## arsenic triselenide, two-dimensional (2D) nanosheet
HSE results
calculated widest DOS gap near the Fermi level EF: 1.245 eV
calculated energy gap between occupied and unoccupied states: 1.245 eV

## Ti5WGe2Si2 (space group Cmmm), (100) surface, 7.1 Å film
HSE results
work function φ: 3.87 eV

## Pt3GaO8 (space group R-3m), neutral Ga self-interstitial, supercell size: 24 atoms, reference: pure elements
r²SCAN+D3(BJ) results
formation energy E_f: -2.91 eV

## yttrium orthoaluminate (space group R-3c)
HSE results
unit-cell edge length a: 5.253 Å
lattice constant c: 12.62 Å

## Ti3Al7 (space group C2/m), (110) surface, 7.5 Å film
r²SCAN results
mean NN distance: 2.680 Å
slab thickness d between the centres of the outermost atoms: 6.622 Å
separation of the closest pair of atoms: 2.598 Å

## Pt2Te (space group C2/m), Pb dopant on a Pt site (8-fold site), 1 out of 24
r²SCAN results
remark: doubtful
substitution energy E_sub: 0.67 eV

## ordered In0.75Ga0.25As (space group Cm), Pb dopant on a Ga site (site 1 of 2), 1 out of 6
HSE results
remark: doubtful
net spin magnetic moment per cell: 0.496 μB
largest local magnetic moment (spin contribution): 0.031 μB

## HfTaNi6 (space group P-6m2), Pd dopant on a Ni site (site 1 of 2), 1 out of 18
GGA-PBEsol results
density of states N(E) averaged over approximately EF ± 0.4 eV: 0.457 states/eV per atom

## nickel metaborate (space group C2/c), Br dopant on an O site (site 1 of 2), 6.25% Br-doped
optB88-vdW results
remark: not the ground state; doubtful
calculated widest DOS gap near the Fermi level EF: 1.700 eV

## SrCaSSe (space group R3m), neutral vacancy on the Sr sublattice, 28-site supercell
r²SCAN results
average outward displacement of the defect's nearest neighbors: 0.069 Å
largest host-atom relaxation distance: 0.141 Å

## CaRhSi (space group P4/nmm)
r²SCAN results
unit-cell edge length a: 4.110 Å
lattice constant c: 6.937 Å

## Mg3Zn3S5Se (space group Cm), (010) surface, 5.9 Å film
mTASK results
calculated direct gap Eg,dir: 4.595 eV

## HfSnS3Se(110) surface (space group Imm2), 5.2 Å slab
GGA-PBEsol results
specific surface energy: 0.41 J m⁻²

## TlAsTe2 (space group R3m), neutral As-on-Te antisite defect (site 2 of 2), supercell size: 28 atoms, reference: pure elements
r²SCAN+SOC results
remark: doubtful: it includes the strain energy of another functional's geometry
formation energy E_f: 0.63 eV

## Ir5In3 (space group Cmmm), neutral Ir vacancy (site 1 of 3), 32-atom cell
r²SCAN results
average outward displacement of the defect's nearest neighbors: 0.161 Å
largest host-atom relaxation distance: 0.831 Å

## Hf5Si3 (space group P-31m), Ba dopant on a Hf site (15-fold site), 1 out of 30
r²SCAN results
unit-cell edge length a: 7.891 Å
lattice constant c: 5.537 Å
average nearest-neighbor distance at the 15-coordinate dopant site: 3.333 Å
per-atom volume change ΔV/V0: 2.076 %

## Ca3Pd9B2Ge (space group P-3m1), S dopant on a B site, 1 out of 4
r²SCAN+SOC results
density of states N(E) averaged over approximately EF ± 0.4 eV: 0.312 states/eV per atom

## Hf5Pd3(110) surface (space group P4/mmm), 11.4 Å slab
GGA-PBEsol results
density of states N(E) averaged over approximately EF ± 0.2 eV: 0.901 states/eV per atom

## Rb5CoTeO2 (space group P4/mmm), Cs dopant on a Rb site (10-fold site), 1 out of 20
HSE results
substitution energy E_sub: 0.02 eV

## CaPdAs2 (space group Cmcm)
HSE results
remark: doubtful: it includes the strain energy of another functional's geometry
ΔEf: -0.81 eV atom⁻¹

## V8Sn(101) surface (space group I4/mmm), 8.6 Å slab
HSE results
remark: doubtful: it includes the strain energy of another functional's geometry
specific surface energy: 2.31 J m⁻²

## K2BiSbS2Se2 (space group Cm)
PET-MAD-S 1.6 (machine-learned potential) results
atomic volume: 29.6 Å^3/atom

## Ge3Sn5 (space group Fmm2)
AM05 results
density of states N(E) averaged over approximately EF ± 0.4 eV: 0.099 states/eV per atom

## NbRh2Al3 (space group P4/mmm), Hg substituting for Al (8-fold site), 1 in 12
OFR2 results
remark: doubtful: it includes the strain energy of another functional's geometry
substitution energy E_sub: 3.08 eV